Calculated properties

At the G0W0@ωB97X-D3(BJ)//ωB97X-D3(BJ) level, gaseous InFBr (name: bromofluoroindium) (remark: not checked against measurements) shows a binding energy of occupied level 1, counted from the highest, with levels of like energy grouped of 9.4 eV, a binding energy of occupied level 2, counted from the highest, with levels of like energy grouped of 11.0 eV, a binding energy of occupied level 3, counted from the highest, with levels of like energy grouped of 12.2 eV, a binding energy of occupied level 4, counted from the highest, with levels of like energy grouped of 13.0 eV, a binding energy of occupied level 5, counted from the highest, with levels of like energy grouped of 13.5 eV and a binding energy of occupied level 6, counted from the highest, with levels of like energy grouped of 13.6 eV.
At the r²SCAN molecular dynamics level, the recoil ejection of Cl from the surface of bare a-HfO2 modified by 2:1 Cl-for-O replacement (0.8/nm²) (outward normal impulse on the chlorine atom, bound to the surface via 2 hafnium neighbors and recessed 0.44 Å from the highest atom, 1.19 nm² simulation cell at 0 K) (remark: not checked against measurements; a learned potential made the glass) shows an estimated outward kinetic energy E_k retained by the chlorine atom after ejection by a recoil of 8.377 eV of 1.54 eV.
At the DD-PBE0 on HSE06 geometries level, Sn on Si's site next to interstitial Cr in diamond cubic Si in Fd-3m (charge +1, spin 5/2, about C2v symmetry, nucleus: Si with 4 Si at 2.32 to 2.36 Å, 4.83 Å from the atom with the most spin, mean of 2 alike) (remark: the isotropic part lacks core polarization) shows a ²⁹Si a_iso of -4.18 MHz and an anisotropic part b of the silicon-29 hyperfine interaction (where A∥ = a + 2b) of -0.38 MHz.
At the r²SCAN+rVV10 level, initially bare (110)-oriented rutile GeO2 after a surface uptake of 0.9 × 10¹⁴ HF/cm² (1.07 nm² supercell) (remark: from a provisional projection; sensitive to the slab's thickness) shows a mean F-Ge ICOHP for added fluorine bonded to 1 Ge of -6.88 eV and a mean F-Ge bond order (ICOBI) for added F bonded to 1 Ge of 0.57.